Calculated properties

r2SCAN predicts that TbHoO2(OH)2 [Pm] has an energy offset between the first and second valence bands of 0.38 eV. r2SCAN gives yttrium carbonate fluoride (Y(CO3)F) [P-62m] an energy offset between the first and second valence bands of 0.00 eV. r2SCAN+rVV10 predicts that (C10H6)(C8H4N2) [P-1] has an energy offset between the first and second valence bands of 0.56 eV. r2SCAN gives Ac6WO12 [R-3] an energy offset between the first and second valence bands of 0.00 eV. r2SCAN predicts that Mg2PdH4 [C2/c] has an energy offset between the first and second valence bands of 0.07 eV. r2SCAN+rVV10 predicts that CsCaScBr6 [P312] has an energy offset between the first and second valence bands of 0.00 eV. r2SCAN gives Rb2KRhF6 [I4/m] an energy offset between the first and second valence bands of 0.00 eV. r2SCAN+rVV10 predicts that Sr3SnS4 [Pmmm] has an energy offset between the first and second valence bands of 1.66 eV.